DFT results

With PBEsol, we obtain for N(O) (site 1 of 2) in AlGaO3 in #155 (1 in 24) a total magnetic moment per cell of 1 μB and a largest local spin magnetic moment μ_spin of 0.494 μB.
Calculations on Ti substituting for Ga (site 1 of 2) in Ga2InP3 in P3m1 (1 in 8) with PBEsol (remark: doubtful) yield a total magnetic moment per cell of 0.998 μB and a largest local spin magnetic moment μ_spin of 0.674 μB.
With r2SCAN, we obtain for v(Al)^× in AlGaIn2N4 in #6 (32-atom cell) a total magnetic moment per cell of 3 μB and a largest local spin magnetic moment μ_spin of 0.546 μB.
With PBEsol+U, we obtain for Ni substituting for Cr in CrF3 in R-3c (1 in 8) a total magnetic moment per cell of 22 μB and a largest local spin magnetic moment μ_spin of 2.894 μB.
With r2SCAN, we obtain for Pb(Na) in BMgNaO3 in #15 (1 in 6) a total magnetic moment per cell of 1 μB and a largest local spin magnetic moment μ_spin of 0.156 μB.
Calculations on Si(Al) in AlF4Tl in #140 (1 in 4) with RPBE (remark: doubtful) yield a total magnetic moment per cell of 0.287 μB and a largest local spin magnetic moment μ_spin of 0.062 μB.
Calculations on v(Cl)^× in monoclinic ClKO3 (40-atom cell) with PBEsol+D3 yield a total magnetic moment per cell of 1 μB and a largest local spin magnetic moment μ_spin of 0.379 μB.
Calculations on In(Pb) in CdI4Pb in #166 (1 in 4) with vdW-DF (remark: doubtful: the moment doesn't fit the electron count, so bands are partly filled on this k-mesh) yield a total magnetic moment per cell of 0.778 μB and a largest local spin magnetic moment μ_spin of 0.243 μB.
With PBEsol, we obtain for v(Al)^× (site 1 of 4) in Al2GaN3 in #156 (48-atom cell) (remark: doubtful: the moment doesn't fit the electron count, so bands are partly filled on this k-mesh) a total magnetic moment per cell of 2.652 μB and a largest local spin magnetic moment μ_spin of 0.226 μB.
Calculations on a neutral H interstitial in GeSi11 in Pmm2 (24-atom cell) with SCAN (remark: doubtful) yield a total magnetic moment per cell of 0.283 μB and a largest local spin magnetic moment μ_spin of 0.027 μB.
Calculations on v(N)^× (next to 3 Si) in Ge3N8Si3 in #146 (28-atom cell) with PBEsol yield a total magnetic moment per cell of 1 μB and a largest local spin magnetic moment μ_spin of 0.097 μB.
Calculations on F(i)^× in HfS8Zr3 in #1 (24-atom cell) with PBE yield a total magnetic moment per cell of 1 μB and a largest local spin magnetic moment μ_spin of 0.156 μB.
With HSE06, we obtain for v(Al)^× (next to 2 As and 2 P) in Al5As3PSb in #1 (30-atom cell) (remark: doubtful) a total magnetic moment per cell of 1 μB.
With vdW-DF-C09, we obtain for Bi(Te) in MoSe2Te2W in #187 (under +1.2% of biaxial strain in the (0001) plane, 12.5% Bi) (remark: doubtful) a total magnetic moment per cell of 0.388 μB and a largest local spin magnetic moment μ_spin of 0.057 μB.
With PBEsol, we obtain for P(S) in a sheet of S2W (1 in 24) (remark: doubtful) a total magnetic moment per cell of 0.353 μB and a largest local spin magnetic moment μ_spin of 0.031 μB.
With optB88-vdW, we obtain for F(i)^× in ε-GaSe (32-atom cell) (remark: doubtful) a total magnetic moment per cell of 0.222 μB and a largest local spin magnetic moment μ_spin of 0.023 μB.
With PBE, we obtain for P(O) (next to 3 Cd and 3 Mg) in CdMg2O3 in #164 (1 in 12) (remark: doubtful) a total magnetic moment per cell of 0.375 μB and a largest local spin magnetic moment μ_spin of 0.094 μB.
With r2SCAN, we obtain for v(F)^× in Cs2F6Si in #225 (36-atom cell) a total magnetic moment per cell of 0.999 μB and a largest local spin magnetic moment μ_spin of 0.207 μB.
Calculations on v(S)^× (site 2 of 3) in a sheet of SSeZr (24-atom cell) with r2SCAN+D3(BJ) (remark: doubtful: the moment doesn't fit the electron count, so bands are partly filled on this k-mesh) yield a total magnetic moment per cell of 1.5 μB and a largest local spin magnetic moment μ_spin of 0.161 μB.
With r2SCAN, we obtain for v(Al)^× in Al2In3P5 in #44 (30-atom cell) a total magnetic moment per cell of 1.096 μB and a largest local spin magnetic moment μ_spin of 0.201 μB.
With PBEsol, we obtain for P(S) (site 2 of 2) in In2Li2S3Se in #5 (16.7% P) a total magnetic moment per cell of 1 μB and a largest local spin magnetic moment μ_spin of 0.396 μB.
With SCAN, we obtain for Mn(Li) (site 1 of 2) in Li2NbO6Ta in #146 (1 in 8) (remark: doubtful: the moment doesn't fit the electron count, so bands are partly filled on this k-mesh) a total magnetic moment per cell of 5.259 μB and a largest local spin magnetic moment μ_spin of 4.464 μB.
Calculations on Zn(Al) (site 2 of 2) in Al3BN4 in #36 (1 in 18) with PBE yield a total magnetic moment per cell of 0.926 μB and a largest local spin magnetic moment μ_spin of 0.097 μB.
Calculations on Y(Zr) (4-fold site) in HfO8Zr3 in #111 (16.7% Y) with PBEsol yield a total magnetic moment per cell of 0.976 μB and a largest local spin magnetic moment μ_spin of 0.062 μB.
With PBEsol, we obtain for Co(Cu) in Cu3Sn in #194 (8.33% Co) (remark: doubtful) a total magnetic moment per cell of 0.730 μB and a largest local spin magnetic moment μ_spin of 0.691 μB.
With r2SCAN, we obtain for v(In)^× (site 5 of 5) in As3In5P2 in #8 (30-atom cell) (remark: doubtful: the moment doesn't fit the electron count, so bands are partly filled on this k-mesh) a total magnetic moment per cell of 1.34 μB and a largest local spin magnetic moment μ_spin of 0.197 μB.
Calculations on a neutral Al vacancy in MgZnAl4O8 in F-43m (28-atom cell) with PBEsol yield a total magnetic moment per cell of 3 μB and a largest local spin magnetic moment μ_spin of 0.391 μB.
Calculations on I(S) in cubic Rb2S (25% I) with LDA (remark: doubtful) yield a total magnetic moment per cell of 0.407 μB and a largest local spin magnetic moment μ_spin of 0.041 μB.
Calculations on v(P)^× in B2NP in #160 (28-atom cell) with WC yield a total magnetic moment per cell of 1 μB and a largest local spin magnetic moment μ_spin of 0.643 μB.
With SCAN, we obtain for Sc(Ti) in O3SrTi in #99 (25% Sc) (remark: doubtful: the moment doesn't fit the electron count, so bands are partly filled on this k-mesh) a total magnetic moment per cell of 0.720 μB and a largest local spin magnetic moment μ_spin of 0.066 μB.
With PBEsol, we obtain for Sr(La) in LaMg2O6Ta in #148 (1 in 4) a total magnetic moment per cell of 0.998 μB and a largest local spin magnetic moment μ_spin of 0.059 μB.
Calculations on Sn substituting for As in anti-Ruddlesden–Popper Ca4As2O in I4/mmm (10% Sn) with vdW-DF-C09 (remark: doubtful: the moment doesn't fit the electron count, so bands are partly filled on this k-mesh) yield a total magnetic moment per cell of 0.778 μB and a largest local spin magnetic moment μ_spin of 0.293 μB.